Calculated properties

| Formula | Space group | Case | Functional | Mean radial displacement of the defect's first coordination shell (positive outward) [Å] | Maximum change in position of a host atom [Å] |
|---|---|---|---|---|---|
| Al8Fe4Zr | I4/mmm | neutral v_Al defect (14-fold site), cell size N_atoms = 26 | GGA-PBEsol | -0.020 | 0.169 |
| LaSrO | P-1 | neutral v_Sr defect (12-fold site), cell size N_atoms = 36 | r²SCAN | -0.027 | 0.316 |
| Ga2Ni9Mo | P4/mmm | neutral v_Ni defect (site 1 of 4), cell size N_atoms = 48 | r²SCAN | -0.035 | 0.061 |
| HfZrTiPdNi3As4 | P1 | neutral As vacancy (7-fold site), 33-atom cell | r²SCAN | -0.038 | 0.142 |
| MoHfN | P3m1 | neutral v_Hf defect, cell size N_atoms = 27 | r²SCAN | -0.007 | 0.075 |
| TaRuPt2 | P4/mmm | neutral Ta vacancy, 32-atom cell | r²SCAN | -0.009 | 0.019 |
| ordered In0.25Ga0.25Al0.5N | P3m1 | neutral Al_Ga defect (site 1 of 2), cell size N_atoms = 48 | r²SCAN | -0.051 | 0.054 |
| Ge2Si5C5Sn2 | R3m | neutral Ge_Sn defect (site 1 of 2), cell size N_atoms = 42 | r²SCAN | -0.147 | 0.150 |
| ordered InSe0.5S0.5 | P3m1 | neutral v_Se defect (site 1 of 3), cell size N_atoms = 36 | r²SCAN+D3(BJ) | -0.374 | 0.377 |
| AlInMg | I4mm | neutral In_Mg defect, cell size N_atoms = 27 | r²SCAN | 0.048 | 0.337 |
| ordered Y3GeSe1.5S0.5 | P-1 | neutral v_Ge defect, cell size N_atoms = 36 | r²SCAN | 0.051 | 0.073 |
| YPt6Ga | P4/mmm | neutral Pt vacancy (next to 2 Ga, 8 Pt and 2 Y), 32-atom cell | r²SCAN | -0.066 | 0.217 |
| PtWNb6 | I4/mmm | neutral Pt_W defect, cell size N_atoms = 32 | r²SCAN | 0.029 | 0.038 |
| YSc5Ga2N8 | Cm | neutral Ga vacancy (5-fold site), 48-atom cell | r²SCAN | 0.180 | 0.425 |
| RhRuMoW | Pmmm | neutral Ru_W defect, cell size N_atoms = 32 | r²SCAN | -0.027 | 0.053 |
| LaIrIn4 | Pmma | neutral La vacancy, 24-atom cell | r²SCAN | -0.061 | 0.123 |
| Ni5PtGeSi5 | Pm | neutral Pt_Ni defect (next to 1 Ge and 5 Si), cell size N_atoms = 24 | r²SCAN | 0.078 | 0.099 |
| WZrO4 | I41/amd | neutral Zr_W defect, cell size N_atoms = 24 | r²SCAN | 0.053 | 0.065 |
| MnNaRb2H6 | P-3m1 | neutral v_Rb defect, cell size N_atoms = 60 | r²SCAN | 0.170 | 0.258 |
| AgCN4H4 | P-1 | neutral H vacancy (site 4 of 4), 40-atom cell | r²SCAN+D3(BJ) | 0.117 | 0.278 |
| Al2Ga5Sb7 | P1 | neutral v_Sb defect (site 3 of 4), cell size N_atoms = 28 | GGA-PBEsol | -0.545 | 0.820 |
| Sn3Pt2Sc3 | P31m | neutral v_Sc defect, cell size N_atoms = 24 | r²SCAN | -0.092 | 0.306 |
| NaSr2RuO6 | P21/c | neutral Sr-on-Na antisite, 40-atom cell | r²SCAN | 0.066 | 0.208 |
| Cu3AuCa2Ge4 | P-4m2 | neutral v_Ca defect, cell size N_atoms = 30 | r²SCAN | -0.016 | 0.060 |